{"formula": "Mg2LaNi9", "sg": "R-3m, no. 166", "xc": "GGA-PBEsol", "remark": "doubtful", "spin polarization P close to the Fermi level [%]": -16.27, "maximum atom-resolved spin moment [Bohr magnetons]": 0.204}
{"formula": "GeBi3SbTe7", "sg": "P3m1, no. 156", "xc": "LDA (VWN)", "calculated band gap Eg [eV]": 0.28}
{"formula": "Ti2AlCu", "sg": "P4/mmm, no. 123", "xc": "EAM (force field)", "mean atomic volume [Å³ per atom]": 16.0}
{"formula": "RuNb3O8", "sg": "R-3, no. 148", "xc": "GGA-PBEsol", "ΔHf [eV per atom]": -2.19}
{"formula": "In2GaPAs2", "sg": "P3m1, no. 156", "xc": "r2SCAN meta-GGA", "calculated smallest direct gap [eV]": 0.306}
{"formula": "ordered Sn0.75Ge0.25O2", "sg": "C2/m, no. 12", "xc": "MS2", "remark": "doubtful: it includes the strain energy of another functional's geometry", "ΔHf [eV per atom]": -1.88}
{"formula": "MoS2 (molybdenum disulfide)", "case": "sheet, +3% uniaxial strain along the shortest lattice vector", "xc": "HSE06 hybrid DFT", "CBM depth below vacuum [eV]": 4.45}
{"formula": "Mg2H2O3", "case": "sheet, ε_biax = +1.5% in plane", "xc": "GGA-PBEsol", "CBM depth below vacuum [eV]": 1.04}
{"formula": "AuCu3-type ScIn3", "sg": "Pm-3m, no. 221", "xc": "SevenNet-0 (machine-learned potential)", "GH [GPa]": 7.37, "Young's modulus (Voigt–Reuss–Hill average) [GPa]": 21.25, "second-order elastic constant C11 [GPa]": 68.54, "second-order elastic constant C12 [GPa]": 57.00, "second-order elastic constant C44 [GPa]": 8.69, "Hill-averaged Poisson ratio": 0.442}
{"formula": "TiSi (titanium monosilicide)", "sg": "Cmmm, no. 65", "case": "(001)-plane biaxial strain: +3%", "xc": "GGA-PBE", "remark": "without LO-TO splitting", "highest optical phonon frequency at Γ [cm-1]": 345}
{"formula": "perovskite Ti3AlC", "xc": "GGA-PBE", "mean atomic volume [Å³ per atom]": 14.6}
{"formula": "ordered Hf0.25Zr0.5Ti0.25Si", "sg": "Pmm2, no. 25", "case": "at 8 gigapascals", "xc": "DFT-LDA", "cell length a [angstrom]": 3.733, "b [angstrom]": 7.594, "c lattice constant [angstrom]": 4.339, "mass density [g/cm^3]": 7.034, "⟨dNN⟩ [angstrom]": 2.648, "smallest first-neighbour distance of titanium [angstrom]": 2.624}